Computed values

Al4 Ir1 Ni1 Rh1 in Amm2, #38
functional: HSE12s
mean density of states in a window of roughly ±0.4 eV centred on EF: 0.278 states/eV per atom

Ga3 Ru1 Tb1 in Pm-3m, #221, Ag atom occupying a Ru lattice site (Ag_Ru), 1 in 6
functional: SevenNet-l3i5 (machine-learned potential)
substitutional energy: 0.52 eV

Sn3 Sr2 Zn5 in P4mm, #99, neutral Sn-on-Zn antisite defect (Sn_Zn) (next to 2 Sn and 2 Zn), 30-atom cell
functional: r²SCAN
average outward displacement of the defect's nearest neighbors: 0.148 Å
displacement d_max of the most displaced host atom: 0.173 Å

Ca2 O4 Sn1 in Pbam, #55, Pt atom occupying a Sn lattice site (Pt_Sn), 1 in 4
functional: PET-OMat-S (machine-learned potential)
substitutional energy: 3.39 eV

corundum-type In2O3 in R-3c, #167, Sr atom occupying an In lattice site (Sr_In), 1 in 16
functional: mBEEF
net spin magnetization integrated over the cell: 0.998 μB
largest atomic spin magnetic moment: 0.118 μB

Br16 Ca3 Ge3 Na6 Se2 in P1, #1, close pair
functional: PBEsol
E(pair) − E(isolated defects): -1.034 eV

CdHg3STe3 in Amm2, In substituting for Cd, 1 in 4
functional: HSE06
substitutional energy: 0.74 eV

Cs3H2F in I4/mmm, (100) surface, 6.5 Å film
functional: HSE06
specific surface energy: 0.23 J m⁻²

Ag1 Au4 Cu2 Sn5 in P3m1, #156, neutral missing Au atom (v_Au) (site 2 of 4), 36-atom cell, from the pure elements
functional: r²SCAN
defect formation energy: 0.60 eV

Bi1 Ca1 Rh1 in Pnma, #62
functional: HSEsol
calculated E_gap: 0.00 eV

Li1 Nb1 Se3 in R-3, #148
functional: r²SCAN
ρ_calc: 4.917 g/cm³
⟨dNN⟩: 2.502 Å
lattice parameter along the a axis: 6.508 Å
unit-cell parameter c: 18.60 Å
avg. distance from Li to its 6 NNs: 2.749 Å

Co1 O3 Pd1 in R-3, #148, neutral missing O atom (v_O), 40-atom cell
functional: PBEsol
mean density of states in a window of roughly ±0.4 eV centred on EF: 0.661 states/eV per atom